Calculated properties

r²SCAN run on In3GaP2Sb2 in R3m, neutral In on the Ga site, 32-atom cell finished: average outward displacement of the defect's nearest neighbors = 0.120 Å, maximum host-atom displacement = 0.144 Å
HSE06 run on Al2MnWO8 in Cmmm, Mg replacing Al, 1 in 4 (remark: doubtful: it includes the strain energy of another functional's geometry) finished: substitution energy E_sub = 3.5 eV
mBEEF run on Sr3TaNbO8 in R3m finished: m_h* (harmonic average over directions) = 2.396 mₑ, median photon energy hν for optical transitions = 9.321 eV
r²SCAN run on BaSr2Zn in C2/m, neutral interstitial O atom, 32-atom cell finished: maximum host-atom displacement = 0.339 Å